Calculated properties

Compound	Symmetry	Method	Mass density [g/cc]	E_hull (compound itself excluded from the hull) [meV per atom]	Cohesive energy (E_coh) [eV per atom]	DOS at the Fermi level [per eV per atom]	experiment
IrO2	P42/mnm	r2SCAN	11.70	-249	5.22	0.47	density 11.72 g/cm³ (tetragonal), cohesive energy 4.6736 eV per atom (tetragonal, 0 K)